Simulation summary

According to transition-state theory on r2SCAN+rVV10, the reaction [C2H3O2]* + WF6 → F* + [C2H3O2]WF5 at a full inhibitor layer of acetic acid (bound by AcOH + OH* → C2H3O2* + H2O; 3.4 per nm²), less one molecule per cell, on amorphous SiO2 with 4.1 OH per nm² (1.45 nm² cell, gas at 10 Pa) (remark: not checked against measurements; an unconfirmed saddle; one patch of a glass that a learned potential made; the slab has a lower form; with estimated vibrations) has a log10 of net reaction events per site per second at 250 °C, disregarding competing reactions of -4.8, a log10 of net reaction events per site per second at 400 °C, disregarding competing reactions of -4.2 and a log10 of net reaction events per site per second at 550 °C, disregarding competing reactions of -3.8. At the DFT (r2SCAN) level, a Zn atom (bonded to 6 O; 3.84 Å from the defect) at an O vacancy holding two H (charge 0; as two H on metals; the missing O was bonded to 1 In, 1 Ga and 2 Zn; nearest metals Ga at 1.8 Å, Zn at 2.0 Å, In at 2.2 Å, Zn at 2.3 Å and In at 3.6 Å) in a-InGaZnO4 obtained at a quenching rate of 270 K ps⁻¹ (remark: such values missed their lab check; a learned potential made the glass) shows a C_Q(⁶⁷Zn) of -15.0 MHz and an EFG tensor asymmetry of 0.60.